Computed values

[r²SCAN] a-InGaZnO4 at a low density of 4.75 g/cm³, O atom (bonded to 1 In, 1 Ga and 1 Zn; 1.98 Å from the defect) at interstitial H (charge +1; as a hydroxyl; nearest metals In at 2.6 Å, In at 2.6 Å, In at 3.0 Å, Ga at 3.0 Å and Zn at 3.3 Å) (remark: such values missed their lab check; a learned potential made the glass): nuclear quadrupole coupling constant C_Q of ¹⁷O = -4.75 MHz, quadrupolar asymmetry parameter ηQ = 0.77
[r2SCAN-D4//PBE0-D3(BJ)] gas-phase reaction GaH2(NHtBu) → GaH2(NH2) + Me2C=CH2 (remark: not checked against measurements): ΔH_298K for the reaction = 61.4 kJ mol⁻¹
[HSE06] LiPdIn2 [Fm-3m], DFT-r2SCAN optimised crystal structure: mean Fermi velocity vF = 13.8 ×10⁵ m/s
[B2GP-PLYP-D3(BJ)//ωB97X-D3(BJ)] dissociation of MoOS2 into MoS2 and O in the gas phase (remark: not checked against measurements; spin-contaminated): BDE(0 K) = 6.26 eV